DFT results

compound	space group	functional	remark	formation energy per atom [eV atom⁻¹]	experiment
PtHfSi	F-43m	rVV10	-	-0.90	-
Al<sub>2</sub>W<sub>3</sub>Ti<sub>3</sub>C<sub>4</sub>	P-3m1	PBE	-	-0.52	-
Sn<sub>2</sub>SiGe<sub>3</sub>	Cm	PBEsol	-	0.08	-
Ti<sub>2</sub>PbSrO<sub>6</sub>	Pmm2	PBE	doubtful: it includes the strain energy of another functional's geometry	-2.71	-
HfTaC2	R-3m	PBEsol	-	-0.90	-
BiSbSe<sub>3</sub>	Cc	PBE	-	-0.24	-
Au<sub>2</sub>KBN<sub>2</sub>	I4/mmm	PBEsol	-	0.37	-
α-quartz SiO2	P3121	MACE-MPA-0 (machine-learned potential)	-	-2.97	formation enthalpy = -910.94 kJ/mol (alpha, 298 K)
Au<sub>3</sub>RbNI	P3m1	PBE	doubtful: it includes the strain energy of another functional's geometry	0.13	-
ZrSiGe	F222	PBEsol	-	-0.64	-
MgGeAs<sub>2</sub>	Pna2<sub>1</sub>	r2SCAN+D3(BJ)	-	-0.35	-
V<sub>4</sub>Ba<sub>5</sub>LiO<sub>15</sub>	P1	PBE+U	-	-2.87	-
TaSnSe<sub>4</sub>	P-3m1	PBE	doubtful: it includes the strain energy of another functional's geometry	-0.35	-
WCeBa<sub>2</sub>S<sub>6</sub>	P4/mmm	PET-OMat-S (machine-learned potential)	-	-1.37	-
PbCdLi<sub>2</sub>	F-43m	PBEsol	-	-0.27	-
ordered BaZr<sub>0.5</sub>Ti<sub>0.5</sub>O<sub>3</sub>	Fm-3m	PBE	-	-3.19	-